Simulation summary

Q: What does mBJ give for MgZnO2 (Ima2) (ε_[010] = +2.25%, uniaxial)?
A: The mean electron effective mass is 0.40 electron masses.